formula  case  method  remark  change in adsorption energy from the clean surface (positive if weaker) [eV]
H2O adsorbed on Rh(111) precovered with 1.9 (EtCp) per nm²  1.57 nm² cell  optB88-vdW//rev-vdW-DF2  the same calculation in rev-vdW-DF2 missed its lab check on clean surfaces; the clean surface's cell may differ in width; it binds differently on the clean surface  0.02
Si$_{2}$H$_{6}$ adsorbate on Si-terminated NbSi$_{2}$(10-12) bearing 9.1 Cl atoms nm⁻²  slab cell with a surface area of 1.53 nm²  optB88-vdW//rev-vdW-DF2  the same calculation in rev-vdW-DF2 missed its lab check on clean surfaces; the surface itself rearranges; the layer rearranges into a lower form than its reference; an adsorbed state may be short-lived; it may split as it lands; the layer has a lower arrangement that the search missed; the search may have missed a lower arrangement of the layer; may include a further rebuilding of the surface; it binds differently on the clean surface  0.38
Co(iPr-amd)2 adsorbed on Si-terminated CoSi2(111) precovered with 4.0 CH3 per nm²  1.49 nm² cell, iPr-amd: N,N'-diisopropylacetamidinate  r2SCAN+rVV10//rev-vdW-DF2  the same calculation in rev-vdW-DF2 missed its lab check on clean surfaces; may be bound too weakly, as this method favours another spin; it binds differently on the clean surface  1.79
Rh(CH$_{2}$CHCH) on Al/Rh-terminated RhAl(110) at an initial Al adatom coverage of 11.9 × 10¹⁴ cm⁻²  slab cell with a surface area of 1.01 nm²  rev-vdW-DF2  this method missed its lab check on clean surfaces; it binds differently on the clean surface  -2.48
SiH$_{2}$I adsorbed on the Ni/Si-terminated (111) surface of NiSi precovered with 0.6 iPr-dad per nm²  1.54 nm² cell, iPr-dad: 1,4-diisopropyl-1,4-diazabutadiene  optB88-vdW//rev-vdW-DF2  the same calculation in rev-vdW-DF2 missed its lab check on clean surfaces; the clean surface's cell may differ in width  -0.10
CH$_{3}$ on Ir(211) in the presence of preadsorbed Cp (1.6 × 10¹⁴ cm⁻²)  slab cell with a surface area of 1.82 nm²  rev-vdW-DF2  this method missed its lab check on clean surfaces; the clean surface's cell may differ in width  0.12
H atom adsorbed on Ru(0001) precovered with 2.5 methylcyclopentadienyl (MeCp) groups per nm²  slab cell with a surface area of 1.59 nm²  r2SCAN+rVV10//rev-vdW-DF2  the same calculation in rev-vdW-DF2 missed its lab check on clean surfaces; the clean surface's cell may differ in width  0.03
Al(CH$_{3}$)$_{2}$Cl adsorbed on the CH$_{3}$CH(CH$_{3}$)O-precovered Al-terminated Al$_{3}$Ti(110) surface (3.6 CH$_{3}$CH(CH$_{3}$)O/nm²)  slab cell with a surface area of 1.4 nm²  rev-vdW-DF2  this method missed its lab check on clean surfaces; the layer rearranges into a higher form than its reference, and a lower one may exist; an adsorbed state may be short-lived; an adsorbate has partly split; it binds differently on the clean surface  0.11
CH$_{2}$ adsorbate on molybdenum (110) with ethylbenzene preadsorbed at an areal density of 1.7 nm⁻²  1.75 nm² cell, PhEt: ethylbenzene  rev-vdW-DF2  this method missed its lab check on clean surfaces; the search may have missed a lower arrangement of the layer; the clean surface's cell may differ in width  -0.01
SiH$_{3}$N(CH$_{3}$)$_{2}$/CoSi(100) adsorption system (Co/Si-terminated, 4.3 PF$_{3}$/nm² preadsorbed)  slab cell with a surface area of 1.17 nm²  rev-vdW-DF2  this method missed its lab check on clean surfaces; an adsorbed state may be short-lived; it may split as it lands  0.85
AlCl3 adsorbed on Al-terminated RuAl(100) precovered with 2.5 Me-amd per nm²  1.61 nm² cell, Me-amd: N,N'-dimethylacetamidinate  rev-vdW-DF2  this method missed its lab check on clean surfaces; the layer rearranges into a higher form than its reference, and a lower one may exist; the clean surface's cell may differ in width  0.15
Cu(Me-amd) adsorbed on Al-terminated θ-CuAl2(001) precovered with 6.8 CH3 per nm²  1.46 nm² cell, Me-amd: N,N'-dimethylacetamidinate  RPBE//rev-vdW-DF2  the same calculation in rev-vdW-DF2 missed its lab check on clean surfaces; the surface itself rearranges; the layer rearranges into a higher form than its reference, and a lower one may exist; an adsorbed state may be short-lived  1.95
AlCl₃ on Al/Ni-terminated NiAl(110) + 1.2 iPr-dad/nm² precoverage  1.64 nm² cell, iPr-dad: 1,4-diisopropyl-1,4-diazabutadiene  rev-vdW-DF2  this method missed its lab check on clean surfaces; the clean surface's cell may differ in width  -0.39
Ta(CH3)3Cl2 adsorbed on Al-terminated Al3Ta(110) precovered with 3.6 CH3CH(CH2)CH3 per nm²  1.4 nm² cell  RPBE//rev-vdW-DF2  the same calculation in rev-vdW-DF2 missed its lab check on clean surfaces; it binds differently on the clean surface  0.48
SiH3SiH2 adsorbed on Ru/Si-terminated CsCl-type RuSi(110) precovered with 3.1 PF3 per nm²  slab cell with a surface area of 0.97 nm²  rev-vdW-DF2  this method missed its lab check on clean surfaces; an adsorbate has partly split; a bond is so stretched that an adsorbate may be little more than its pieces; an adsorbed state may be short-lived  0.38
SiH$_{3}$CH$_{3}$ adsorbed on the Si-terminated (011) surface of MnP-type RhSi (axes b < a < c) with 12.6 Si per nm² adsorbed beforehand  slab cell with a surface area of 1.58 nm²  RPBE//rev-vdW-DF2  the same calculation in rev-vdW-DF2 missed its lab check on clean surfaces; the search may have missed a lower arrangement of the layer; it binds differently on the clean surface  0.00